Bi2BaO4 (space group C2/m), at 3 GPa / r²SCAN+D3(BJ) / minimum optical phonon frequency ω_min at the Γ point (imaginary modes negative): 44.33 cm-1